First-principles data

At the vdW-DF-C09 level, Ir10MoTa (C2/m) shows a calculated electronic band gap of 0.00 eV.